DFT results

1. zinc-blende gallium arsenide [F4̄3m, #216], Se_As–O_As pair, charge +1, spin 1/2, about Cs symmetry, nucleus: As with 4 Ga at 2.44 to 2.46 Å, 2.46 Å from the atom with the most spin, mean of 2 alike: hybrid DFT (HSE06) (remark: this charge is never the stable one; the isotropic part lacks core polarization; in a test radical the isotropic part was over 25% off the all-electron value) ⁷⁵As principal hyperfine coupling constant of smallest magnitude 83.4 MHz, intermediate-magnitude principal value of the ⁷⁵As hyperfine tensor 87.7 MHz, largest-magnitude principal value of the ⁷⁵As hyperfine tensor 169 MHz